Computed values

[r²SCAN] SnIn2Rh2 (100) surface (P4/mbm, no. 127), 10.6 Å slab: avg. NN distance r_NN = 2.643 angstrom, height difference between the highest and lowest nuclei in the film = 9.072 angstrom, min. internuclear distance = 2.571 angstrom
[HSE06] Bi2BaO6 (11-20) surface (P-31m, no. 162), 11.2 Å slab: avg. NN distance r_NN = 2.117 angstrom, height difference between the highest and lowest nuclei in the film = 10.45 angstrom, min. internuclear distance = 1.937 angstrom
[r²SCAN] Ni5Ta2 (010) surface (Ibam, no. 72), 10.9 Å slab: avg. NN distance r_NN = 2.411 angstrom, height difference between the highest and lowest nuclei in the film = 10.16 angstrom, min. internuclear distance = 2.369 angstrom
[r²SCAN] Ni2Sc3Mg (110) surface (P4/mmm, no. 123), 6.7 Å slab: avg. NN distance r_NN = 2.693 angstrom, height difference between the highest and lowest nuclei in the film = 4.535 angstrom, min. internuclear distance = 2.490 angstrom
[HSE06] Zn5Se3Te2 (11-20) surface (R3m, no. 160), 8.2 Å slab: avg. NN distance r_NN = 2.474 angstrom, height difference between the highest and lowest nuclei in the film = 7.088 angstrom, min. internuclear distance = 2.400 angstrom
[r²SCAN] fcc silver (311) surface, 9.8 Å slab: avg. NN distance r_NN = 2.836 angstrom, height difference between the highest and lowest nuclei in the film = 8.432 angstrom, min. internuclear distance = 2.821 angstrom
[HSE06] Cd4S3Te (010) surface (Cm, no. 8), 8.5 Å slab: avg. NN distance r_NN = 2.526 angstrom, height difference between the highest and lowest nuclei in the film = 7.603 angstrom, min. internuclear distance = 2.444 angstrom
[GGA-PBEsol] Al5Ni2PtCo2 (101) surface (P4/mmm, no. 123), 5.5 Å slab: avg. NN distance r_NN = 2.418 angstrom, height difference between the highest and lowest nuclei in the film = 5.423 angstrom, min. internuclear distance = 2.348 angstrom
[r²SCAN] TiSiO4 (titanium orthosilicate) (Cmmm, no. 65), (010) face, 12.6 Å slab: avg. NN distance r_NN = 1.802 angstrom, height difference between the highest and lowest nuclei in the film = 11.95 angstrom, min. internuclear distance = 1.693 angstrom
[r²SCAN] FeLaSi2 (100) surface (Cmcm, no. 63), 6.2 Å slab: avg. NN distance r_NN = 2.504 angstrom, height difference between the highest and lowest nuclei in the film = 4.854 angstrom, min. internuclear distance = 2.263 angstrom
[GGA-PBEsol] GaAuTe3 (001) surface (P-1, no. 2), 12.5 Å slab: avg. NN distance r_NN = 2.608 angstrom, height difference between the highest and lowest nuclei in the film = 11.09 angstrom, min. internuclear distance = 2.539 angstrom
[GGA-PBEsol] Sn2InPdBa, (100) slab, ~10 Å thick, indexed on the ordered crystal's axes, outermost In replaced by Ga: avg. NN distance r_NN = 2.803 angstrom, geometric thickness (center to center of the outermost atoms) = 7.301 angstrom, d_NN between a substituted site and the rest of the film = 2.501 angstrom
[r²SCAN] Ni3PtFe3Mn (110) surface (P4mm, no. 99), 3.7 Å slab: avg. NN distance r_NN = 2.433 angstrom, height difference between the highest and lowest nuclei in the film = 2.112 angstrom, min. internuclear distance = 2.368 angstrom
[r²SCAN] Sc3NiZn2 (P4/mmm), (101) surface, 12.3 Å film: avg. NN distance r_NN = 2.705 angstrom, height difference between the highest and lowest nuclei in the film = 11.28 angstrom, min. internuclear distance = 2.475 angstrom
[r²SCAN] MoNb5 (110) surface (P4/mmm, no. 123), 6.9 Å slab: avg. NN distance r_NN = 2.768 angstrom, height difference between the highest and lowest nuclei in the film = 4.593 angstrom, min. internuclear distance = 2.710 angstrom
[HSE06] Ge2STe (110) surface (P21/m, no. 11), 16.4 Å slab: avg. NN distance r_NN = 2.533 angstrom, height difference between the highest and lowest nuclei in the film = 16.52 angstrom, min. internuclear distance = 2.342 angstrom
[r²SCAN] SnAuMg2 (110) surface (P4/mmm, no. 123), 6.9 Å slab: avg. NN distance r_NN = 2.896 angstrom, height difference between the highest and lowest nuclei in the film = 5.056 angstrom, min. internuclear distance = 2.741 angstrom
[r²SCAN] La3Fe2N3P2 (I4/mmm), (100) surface, 5.6 Å film: avg. NN distance r_NN = 2.075 angstrom, min. internuclear distance = 1.674 angstrom
[r2SCAN+rVV10] IrMnCl6 (C2, no. 5), atomically thin sheet, 1 monolayer: avg. NN distance r_NN = 2.341 angstrom, geometric thickness (center to center of the outermost atoms) = 2.823 angstrom, a-axis lattice constant = 6.069 angstrom, lattice parameter b = 10.34 angstrom
[r²SCAN] Co2RhHf3 (100) surface (Cmmm, no. 65), 9.0 Å slab: avg. NN distance r_NN = 2.615 angstrom, height difference between the highest and lowest nuclei in the film = 6.822 angstrom, min. internuclear distance = 2.519 angstrom
[r2SCAN+D3(BJ)] WTaS4 (Pmmn, no. 59), atomically thin sheet, 2L: avg. NN distance r_NN = 2.420 angstrom, geometric thickness (center to center of the outermost atoms) = 9.248 angstrom, average layer-to-layer distance = 6.125 angstrom
[r²SCAN] Ni3C (nickel carbide) (P6322, no. 182), (11-20) face, 6.8 Å slab: avg. NN distance r_NN = 1.831 angstrom, height difference between the highest and lowest nuclei in the film = 5.813 angstrom, min. internuclear distance = 1.780 angstrom
[r²SCAN] YRh2PdGa4 (R-3m), (11-20) surface, 6.3 Å film: avg. NN distance r_NN = 2.549 angstrom, height difference between the highest and lowest nuclei in the film = 4.580 angstrom, min. internuclear distance = 2.456 angstrom
[r²SCAN] MoWSi2C4 (11-20) surface (P3m1, no. 156), 7.7 Å slab: avg. NN distance r_NN = 1.882 angstrom, height difference between the highest and lowest nuclei in the film = 6.632 angstrom, min. internuclear distance = 1.761 angstrom